Computed values

| Formula | Space group | Case | Functional | Remark | Result |
|---|---|---|---|---|---|
| MgCd2Te3 | P3m1 | +1.2% uniaxial strain along [11-20] | HSE06@PBE | - | theoretical band gap 1.8 eV |
| trigonal Al3AsSb2 | P3m1 | biaxial ε∥ = +1.5%, (11-20) plane | LDA (VWN) | doubtful: the gap is so narrow that the bands may be crossed or inverted | theoretical band gap 0.1 eV |
| Sn4Se5S3 | Cm | +0.5% uniaxial strain along [100] | GGA-PBE | - | lattice constant a 13.35 Å; lattice constant b 7.593 Å; lattice constant c 7.795 Å; density 4.979 g/cm³; mean distance to the nearest neighbour 2.670 Å; shortest distance from Sn to its first shell of neighbours 2.615 Å |
| hexagonal silver aluminate | P6_3/mmc | biaxial ε∥ = +1.5%, (0001) plane | GGA-PBE | doubtful | hole mass (harmonic mean over directions) 2.293 m_e |
| orthorhombic TiWAl4 | Amm2 | ε_[001] = +2%, uniaxial | RPBE | - | density of states within about 0.2 eV of the Fermi level 0.604 states/eV per atom |
| hexagonal SbTaAs2I2 | P-6m2 | - | PBE+D3(BJ) | - | volume 28 Å³ per atom |
| monoclinic AuFeV2O8 | P2_1/m | - | r²SCAN | - | largest spin moment on one atom 3.970 μB |
| orthorhombic NbMoN2 | Pmm2 | fixed WMoN2 cell | GGA-PBE | - | density of states within about 0.2 eV of the Fermi level 0.401 states/eV per atom; mean Fermi velocity 4.607 10⁵ m/s |